First-principles data

transition-state theory on rev-vdW-DF2//r²SCAN+rVV10 run on Ru(0001) (clean surface), reaction HfCl4 → HfCl4* (between the inhibitors) at a full inhibitor layer of (dimethylamino)dimethyl(octyl)silane (bound by SiMe2(nOct)(NMe2) → SiC12H28N* + ½ H2; 1.9 per nm²), 1.57 nm² cell, gas at 10 Pa (remark: not checked against measurements; from a constrained structure, not a true saddle; the inhibitors move aside, over an unknown barrier; the top may be a constrained point on the way into the layer; with estimated vibrations) finished: log10 of the net rate per site in s⁻¹ at 150 °C, for this reaction in the absence of competing ones = 3.7, log10 of the net rate per site in s⁻¹ at 250 °C, for this reaction in the absence of competing ones = 2.9, log10 of the net rate per site in s⁻¹ at 350 °C, for this reaction in the absence of competing ones = 1.7
transition-state theory on ωB97M-V//r²SCAN+rVV10 run on a-HfO₂ with a surface OH coverage of 6.7 per nm², reaction O-[C3H9Si]* + InCp → O-In* + [C3H9Si]C5H5 (InCp = (cyclopentadienyl)indium) at a full inhibitor layer of (dimethylamino)trimethylsilane (bound by SiMe3(NMe2) + H* → SiC3H9* + C2H7N; 2.5 per nm²), less one molecule per cell,, 1.19 nm² cell, gas at 10 Pa (remark: not checked against measurements; one patch of a glass that a learned potential made; with estimated vibrations) finished: log10 of the net rate per site in s⁻¹ at 150 °C, for this reaction in the absence of competing ones = -22.7, log10 of the net rate per site in s⁻¹ at 250 °C, for this reaction in the absence of competing ones = -18.3, log10 of the net rate per site in s⁻¹ at 350 °C, for this reaction in the absence of competing ones = -15.3
transition-state theory on r²SCAN+rVV10 run on W(110) (clean surface), reaction Al(iBu)3 → Al(iBu)2* + iBu* (Al(iBu)3 = triisobutylaluminium) at a full inhibitor layer of aniline (bound by aniline → C6H6N* + ½ H2; 2.7 per nm²), 1.48 nm² cell, gas at 10 Pa (remark: not checked against measurements; an unconfirmed saddle; the product can fall back, so it assumes a further step that takes 1 s; with estimated vibrations) finished: log10 of the net rate per site in s⁻¹ at 150 °C, for this reaction in the absence of competing ones = -29.0, log10 of the net rate per site in s⁻¹ at 250 °C, for this reaction in the absence of competing ones = -24.9, log10 of the net rate per site in s⁻¹ at 350 °C, for this reaction in the absence of competing ones = -23.5
transition-state theory on r²SCAN+rVV10 run on Cu(111) (clean surface), reaction [C5H4N]* + Ru(chd)(CO)3 → [C5H4N]Ru(chd)(CO)2* + CO (Ru(chd)(CO)3 = tricarbonyl(1,3-cyclohexadiene)ruthenium) at a full inhibitor layer of pyridine (bound by pyridine → C5H4N* + ½ H2; 4.7 per nm²), 1.48 nm² cell, gas at 10 Pa (remark: not checked against measurements; a surface atom is drawn up, over an unknown barrier; from a constrained structure, not a true saddle; the final products' energy is unknown; with estimated vibrations) finished: log10 of the net rate per site in s⁻¹ at 150 °C, for this reaction in the absence of competing ones = -38.0, log10 of the net rate per site in s⁻¹ at 250 °C, for this reaction in the absence of competing ones = -30.8, log10 of the net rate per site in s⁻¹ at 350 °C, for this reaction in the absence of competing ones = -25.9